Simulation summary

A Ga atom (bonded to 4 O; 2.84 Å from the defect) at an O vacancy (charge +2; the missing O was bonded to 3 Ga; nearest metals Ga at 2.4 Å, Ga at 2.7 Å, Ga at 2.8 Å, Ga at 3.0 Å and Ga at 3.0 Å) in Ga$_{2}$O$_{3}$ in the amorphous phase was studied in HSE06 on r2SCAN geometries (remark: such values missed their lab check; a learned potential made the glass), where its gallium-71 quadrupolar coupling C_Q equals 23.3 MHz.
Within r2SCAN with semicore states, a Ga atom (bonded to 5 O at 1.83 to 2.18 Å) in amorphous GaZnO_x (Ga/Zn = 2/1) (quenched, defect-free, sample ID 5) (remark: such values missed their lab check; a learned potential made the glass; the sign means little, as η is near 1) is found to have a gallium-71 quadrupolar coupling C_Q of 19.7 MHz.
A Ga atom (bonded to 4 O at 1.86 to 1.91 Å) in amorphous multicomponent oxide with In, Ga and Zn cations in a mole ratio of 2:3:1 (quenched, defect-free, sample ID 8) was studied in r2SCAN with semicore states (remark: such values missed their lab check; a learned potential made the glass), where its gallium-71 quadrupolar coupling C_Q equals -12.1 MHz.
A Ga atom (bonded to 4 O; 3.96 Å from the defect) at an O vacancy (charge 0; the missing O was bonded to 4 Zn; nearest metals Zn at 1.8 Å, Zn at 1.8 Å, Zn at 1.9 Å, Zn at 3.0 Å and Ga at 3.3 Å) in amorphous GaZnO_x (Ga/Zn = 1/1) was studied in HSE06 on r2SCAN geometries (remark: such values missed their lab check; a learned potential made the glass; the sign means little, as η is near 1), where its gallium-71 quadrupolar coupling C_Q equals -19.3 MHz.